Computed values

Crystal  Symmetry  Case  Method  Remark  Result
clean ruthenium (0001) surface  -  reaction RuO4 → RuO3* + O* at a full inhibitor layer of pivalic acid (bound by tBuCOOH → C5H9O2* + ½ H2; 3.8 per nm²), at a gas pressure of 10 Pa, in a 1.57 nm² simulation cell  transition-state theory on r²SCAN+rVV10  not checked against measurements; from a constrained structure, not a true saddle; the inhibitors move aside, over an unknown barrier; with estimated vibrations  Arrhenius activation energy of the reaction from the adsorbed state (250 °C) 0.09 eV; log10 of the prefactor of the reaction from the adsorbed state in s⁻¹ (250 °C) 13.2; log10 of the rate constant of the reaction from the adsorbed state in s⁻¹ (250 °C) 12.4; log10 of the reverse rate constant in s⁻¹ (250 °C) 3.0; log10 of the reaction probability per collision (250 °C) 0.0
Ta_Ru substitutional defect in amorphous Ru$_{37}$Ta$_{37}$N$_{26}$  -  site average  RPBE on r²SCAN geometries  not checked against measurements; a learned potential made the glass; some hops end in hardly any well; only 1 site gave a value; sites were chosen for an easy hop of the host's atom  barrier to hop into a neighbouring Ru vacancy 1.61 eV; activation energy of the vacancy hop relative to Ru's own (barrier difference less binding) -0.47 eV
otherwise H-covered Si(001)-2×1 with rebonded SB steps  -  reaction SiH2Cl2(g) → SiH2Cl* + Cl* (dissociative adsorption) at two neighbouring rebonded atoms at a step's foot (bare Ge and bare Ge), 4.73 nm² cell  rev-vdW-DF2//r²SCAN+rVV10  r2SCAN+rVV10 missed its lab check on barriers  activation barrier (from the adsorbed state) 0.25 eV; transition-state energy (relative to the separated reactants) -0.36 eV; reverse barrier 1.44 eV
bixbyite In$_2$O$_3$  Ia$\bar{3}$, No. 206  complex formed by F at the O position and C at the O position (FO–CO), lowest-energy configuration for each charge state  DFT-r2SCAN  not checked against measurements  relaxation volume (charge -1, Fermi level at the valence band top) 10.4 Å³; relaxation volume (charge -1, Fermi level at the conduction band bottom) 5.0 Å³; slope of the formation energy with tensile biaxial strain in the (001) plane (charge -1, Fermi level at the valence band top, minimum over orientations) -119 meV/%; slope of the formation energy with tensile biaxial strain in the (001) plane (charge -1, Fermi level at the valence band top, maximum over orientations) -99 meV/%; slope of the formation energy with tensile strain under uniaxial stress along [110] (charge -1, Fermi level at the valence band top, minimum over orientations) -48 meV/%; slope of the formation energy with tensile strain under uniaxial stress along [110] (charge -1, Fermi level at the valence band top, maximum over orientations) -19 meV/%
gas-phase protolysis Rh(cod)Cp + HI → Rh(cod)I + CpH  -  cod: 1,5-cyclooctadiene  ωB97X-D3(BJ)  -  Rh-C distance (reacting bond in the first reactant) 2.22 Å; Rh-C Mayer bond order (reacting bond in the first reactant) 1.81; Hirshfeld charge on the Rh in the first reactant 0.35 e; H-I distance (reacting bond in the second reactant) 1.61 Å; H-I Mayer bond order (reacting bond in the second reactant) 0.99
amorphous SiO$_2$ with 4.1 OH/nm²  -  reaction O-H* + SiCl4 → O-SiCl3* + HCl, lateral cell area: 1.45 nm²  ωB97M-V//r²SCAN+rVV10  not checked against measurements; one patch of a glass that a learned potential made; the slab has a lower form  reaction energy (from the separated reactants to the adsorbed products) -0.69 eV; reaction energy (from the separated reactants to the separated products) -0.38 eV; desorption energy of the gaseous product 0.31 eV
few-layer MoS$_2$ (5 layers, stacked AbA CaC AbA CaC AbA)  -  stacking listed bottom to top, anions in uppercase  r²SCAN+rVV10  not checked against measurements  conduction band minimum relative to the vacuum above (at K) -4.442 eV; share of the conduction band minimum on layer 1 from the bottom 0.00 %; share of the conduction band minimum on layer 2 from the bottom 50 %; share of the conduction band minimum on layer 3 from the bottom 0.00 %; share of the conduction band minimum on layer 4 from the bottom 50 %; share of the conduction band minimum on layer 5 from the bottom 0.00 %
β-Si$_3$N$_4$  -  interstitial N ($\mathrm{N_{i}}$), charge -2, spin 1/2, about C1 symmetry, nucleus: Si with 5 N at 1.75 to 1.89 Å, 1.83 Å from the atom with the most spin  r²SCAN on HSE06 geometries  this charge is never the stable one; the isotropic part lacks core polarization  isotropic ²⁹Si hyperfine coupling a 10.1 MHz; axial ²⁹Si hyperfine coupling b (A∥ = a + 2b) -2.56 MHz
polar orthorhombic (Pca21) Hf$_{0.5}$Zr$_{0.5}$O$_2$ with Ce on 12.5% of the cation sites  -  stress-free, single Hf$_{14}$Zr$_{14}$Ce$_4$O$_{64}$ special quasirandom structure, lowest-barrier path found without constraints for polarization reversal in 32 formula units  HSE06 on r²SCAN+rVV10 geometries  not checked against measurements; may be too low; the saddle is unconfirmed  switching barrier 37.6 meV per formula unit
clean platinum (111) surface  -  reaction MoO2Br2 → MoO2Br* + Br*, lateral cell area: 1.07 nm²  r²SCAN+rVV10  this method missed its lab check on barriers; its electronic state is in doubt  transition-state energy (relative to the separated reactants) -1.20 eV
free-standing (100) slab of nonpolar orthorhombic (Pbcn) ZrO$_2$ with 6 cation layers  -  5.0 x 5.6 x 5.2 Å reference cell for hkl, uncovered surfaces  r²SCAN on r²SCAN+rVV10 geometries  not checked against measurements; the Pbcn crystal isn't quite a minimum; it may have no barrier to the lower form; only metastable  surface energy (mean of both faces) 2.07 J/m2; energy relative to the bulk monoclinic (P21/c) phase 752.0 meV per cation; magnitude of the difference between its faces' vacuum levels 0.03 eV
amorphous multicomponent oxide with In, Ga and Zn cations in a mole ratio of 5:1:6  -  In atom (bonded to 5 O; to 6 O without the defect; 2.49 Å from the defect) at an O vacancy holding one H (charge -1; as H on metal; the missing O was bonded to 2 In and 2 Zn; nearest metals In at 1.6 Å, In at 1.9 Å, In at 2.5 Å, Zn at 2.5 Å and Zn at 2.8 Å)  DFT-r2SCAN  not checked against measurements; a learned potential made the glass; it may ionize in a larger cell; metals trap two of the electrons, and in HSE06 such forms are almost never as stable as charge +1; includes a lasting rearrangement of the glass; without the cell's charged background, about 0.2 eV higher per unit of positive charge; with the core hole its sign may differ  initial-state In 1s binding-energy shift (relative to its element's mean in the defect-free film) -0.03 eV; initial-state In 1s binding-energy shift (relative to the same atom without the defect) 0.20 eV
BuNH2 adsorbed on bare Cu2O(111)  -  coverage 0.81 per nm², intact  r²SCAN+rVV10  -  shortest bond from adsorbate N to surface Cu 1.92 Å; largest change in C-N bond length on adsorption 0.028 Å; largest change in C-C bond length on adsorption -0.013 Å
N_O in amorphous In-Ga-Zn-O (In:Ga:Zn = 2:1:3)  -  O site with d(O–Ga) = 1.78 Å and d(O–Zn) = 1.88, 1.97 Å in the defect-free cell  DFT-HSE06  a learned potential made the glass; not checked against measurements, and a related check on crystals missed; the RPA puts such levels lower in energy; one site in one model  transition level below conduction band (+1/-1) 0.34 eV
bare GaAs(110)  -  reaction MoO2Cl2 → MoO2Cl* + Cl* (dissociative adsorption), 1.35 nm² cell  RPBE//r²SCAN+rVV10  r2SCAN+rVV10 missed its lab check on barriers  activation barrier (from the adsorbed state) 0.36 eV; transition-state energy (relative to the separated reactants) 0.24 eV; reverse barrier 0.61 eV
isolated Na adatom on free-standing 1H-phase monolayer MoS$_2$ with one S vacancy in the top surface, strained biaxially by +4% (tensile)  -  adsorbed from above, 80-atom sheet supercell  HSE06+rVV10 on r²SCAN+rVV10 geometries  -  highest filled level relative to the vacuum (on the atom's side) -5.73 eV; lowest empty level relative to the vacuum (on the atom's side) -4.57 eV